Calculated properties

Calculations on face-centered cubic Pd(111) deposited on M-GdNbO4(010) with r²SCAN+rVV10 yield a shortest distance across the interface of 2.14 Å and an interface dipole of 0.821 eV.
With r²SCAN+rVV10, we obtain for orthorhombic Nb3B4(001) deposited on corundum-type Cr2O3(01-12) a shortest distance across the interface of 2.18 Å and an interface dipole of 0.107 eV.
Calculations on delafossite PtCoO2(0001) deposited on HfO2(011) [Pbca] with r²SCAN+rVV10 yield a shortest distance across the interface of 1.97 Å and an interface dipole of 1.07 eV.
With r²SCAN+rVV10, we obtain for monoclinic ZrTe3(001) deposited on tetragonal MgF2(100) a shortest distance across the interface of 3.19 Å and an interface dipole of -0.199 eV.